| compound | symmetry | functional | density of states within about 0.2 eV of the Fermi level [states/eV per atom] |
|---|---|---|---|
| Pb7Sn3 | C2/m | DFT (PBEsol) | 0.497 |